With r²SCAN, we obtain for BiSb$_{3}$Te$_{6}$ (Imm2) a ΔH$_{f}$ of 0.02 eV/atom.
Calculations on Zr$_{2}$TiSiO$_{8}$ (Pm) with SevenNet-0 (machine-learned potential) yield a ΔH$_{f}$ of -2.93 eV/atom.
With r2SCAN+rVV10, we obtain for ordered GeS$_{0.25}$Se$_{0.75}$ (Cmc2$_{1}$) a ΔH$_{f}$ of -0.24 eV/atom.
Calculations on YRh2GaSi (P4/nmm) with BEEF-vdW (remark: doubtful: it includes the strain energy of another functional's geometry) yield a ΔH$_{f}$ of -0.95 eV/atom.
With PET-OMAD-S (machine-learned potential), we obtain for Ti$_{2}$PdGe$_{2}$ (P4/mbm) a ΔH$_{f}$ of -0.70 eV/atom.
Calculations on Sc$_{5}$SiSe$_{4}$ (I4/m) with AM05 (remark: doubtful: it includes the strain energy of another functional's geometry) yield a ΔH$_{f}$ of -1.49 eV/atom.
Calculations on AlGa$_{3}$Sb$_{4}$O$_{16}$ (C2) with r²SCAN yield a ΔH$_{f}$ of -1.96 eV/atom.
With r2SCAN+SOC, we obtain for PdAu$_{2}$Zn$_{6}$ (C2/m) (remark: doubtful: it includes the strain energy of another functional's geometry) a ΔH$_{f}$ of -0.28 eV/atom.
Calculations on Fe6ZrGe4 (R-3m) with r2SCAN+rVV10 (remark: not the ground state) yield a ΔH$_{f}$ of -0.24 eV/atom.
Calculations on Ca$_{4}$GeTe$_{3}$Se$_{2}$ (P1) with optB88-vdW (remark: doubtful: it includes the strain energy of another functional's geometry) yield a ΔH$_{f}$ of -1.61 eV/atom.
With GGA-PBEsol, we obtain for ordered Sc$_{0.5}$Ga$_{0.5}$N (R$\bar{3}$m) a ΔH$_{f}$ of -1.10 eV/atom.
Calculations on Cd$_{2}$HgO$_{3}$ (Cc) with SevenNet-0+D3(BJ) (machine-learned potential) yield a ΔH$_{f}$ of -0.84 eV/atom.